Compound	Space group	System	Method	Remark	Result
TeSe2	C2/m	uniaxial ε_[001] = +2%, ε⊥ = 0	optPBE-vdW	without LO-TO splitting	top optical phonon 190 cm⁻¹
RbBe4As3	P4/mmm	-	r²SCAN	-	lowest optical phonon at the zone centre (negative if imaginary) 71.55 cm⁻¹; mean lattice thermal conductivity at 300 K 5.360 W/(m K); lattice thermal conductivity across the c axis at 300 K 7.133 W/(m K); lattice thermal conductivity along the c axis at 300 K 1.815 W/(m K); mean lattice thermal conductivity at 300 K with a single isotope of each element 5.381 W/(m K)
ordered Mg0.4Zn0.6Te	I-4m2	-	r²SCAN	-	lowest optical phonon at the zone centre (negative if imaginary) 35.05 cm⁻¹
ordered LaAl0.5Ga0.5	Amm2	-	LDA	doubtful: it includes the strain energy of another functional's geometry	energy of formation -0.45 eV per atom
GaAl2P3	Immm	-	SG4	-	density of states within about 0.2 eV of the Fermi level 0.413 states/eV per atom
In6NP4As	P3m1	-	GFN1-xTB (tight binding)	-	elastic constant C44 10.84 GPa; Poisson's ratio (Hill average) 0.369; Vickers hardness (empirical estimate) 2.710 GPa; longitudinal speed of sound in a polycrystal 4.183 km/s; transverse speed of sound in a polycrystal 1.903 km/s; elastic Debye temperature 217.9 K
ordered W0.75Mo0.25Se2	P-6m2	-	r2SCAN+rVV10	-	volume 20.7 Å³ per atom
Mg3Cu2Pb	P4/mmm	-	r²SCAN	-	density 6.030 g/cm³; mean distance to the nearest neighbour 2.803 Å; lattice constant a 3.208 Å; lattice constant c 10.90 Å; mean distance from the Pb site to its 12 nearest neighbours 3.278 Å
AlTlBi2	I-42d	-	GGA-PBEsol	-	volume 35.9 Å³ per atom
LaGa6	P4/mmm	-	HSE	-	calculated band gap 0.00 eV
NbTiZnIn	P4mm	-	HISS	-	calculated band gap 0.00 eV
BaPbWO6	P312	-	r²SCAN	-	volume 16.5 Å³ per atom
Sr2ZnNBi	P21/m	-	M06-SX	-	calculated smallest direct gap 0.753 eV
SnSi5	I-4m2	cell parameters taken from GeSi5	LDA	doubtful: the gap is so narrow that the bands may be crossed or inverted	calculated smallest direct gap 0.053 eV
MgZrIrAl	F-43m	-	HSE	-	lattice constant a 6.404 Å; density 8.467 g/cm³; mean distance to the nearest neighbour 2.773 Å; mean distance from Zr to its 8 nearest neighbours 2.773 Å
Nd3BaN	Pm-3m	-	HSE	-	density of states within about 0.2 eV of the Fermi level 0.722 states/eV per atom; spin polarisation near the Fermi level 4.25 %; largest spin moment on one atom 3.061 μB